Calculated properties

[r2SCAN] tetragonal RhCo2Ni2Al5 [P4/mmm], (110) face, 4.0 Å slab (remark: doubtful): magnetization M = 0.28 μ_B/atom
[r2SCAN] monoclinic ScPb2 [P21/m]: volume per atom = 26.1 Å^3/atom
[vdW-DF3-opt1] tetragonal MoCuAl4 [P4/mmm], (101) face, 13.5 Å slab (remark: doubtful: it includes the strain energy of another functional's geometry): surface formation energy = 1.07 J/m²
[HSE12s] tetragonal Ta4Rh5In [P4/mmm], (110) face, 4.1 Å slab: calculated energy gap = 0.00 eV